β-gallium(III) oxide, zinc–sulfur complex (ZnGa–SO), charge 0, spin 1/2, on the Ga site with 4 O at a mean 1.84 Å and the O site with 3 Ga at a mean 1.91 Å, about Cs symmetry, nucleus: S with 1 Zn at 2.31 Å and 2 Ga at 2.31 to 2.32 Å, part of the defect and with the most spin
functional: HSE06
remark: this charge is never the stable one; the isotropic part lacks core polarization
A$_{iso}$(³³S): 19.9 MHz
uniaxial hyperfine constant (A∥ − a)/2 of sulfur-33: 73.7 MHz